Calculated properties

Calculations on Ta(NtBu)(NEt2)3 adsorbed on bare α-Al2O3(0001) (undissociated, 0.73 molecules/nm²) with r2SCAN+rVV10 (remark: partly dissociated, with a bond stretched by over 18%) yield a deformation energy of the surface of 1.65 eV, an adsorbate distortion energy of 4.15 eV, an adsorbate-surface interaction energy E$_{int}$ at the adsorbed geometry of -9.69 eV and a ΔE$_c$,nl on adsorption (nonlocal dispersion term) of -1.41 eV. With r2SCAN+rVV10, we obtain for Si(NCO)4 adsorbed on α-cristobalite SiO2(101) with 4.9 single silanols per nm² (coverage 0.61 per nm², intact) a deformation energy of the surface of 0.28 eV, an adsorbate distortion energy of 0.03 eV, an adsorbate-surface interaction energy E$_{int}$ at the adsorbed geometry of -1.19 eV and a ΔE$_c$,nl on adsorption (nonlocal dispersion term) of -0.39 eV. With r2SCAN+rVV10, we obtain for RuCpEt(CO)2 adsorbed on Si(100)-(2×1), with one Cl on each dimer atom (coverage 0.85 per nm², intact) a deformation energy of the surface of 0.00 eV, an adsorbate distortion energy of 0.02 eV, an adsorbate-surface interaction energy E$_{int}$ at the adsorbed geometry of -0.50 eV and a ΔE$_c$,nl on adsorption (nonlocal dispersion term) of -0.37 eV.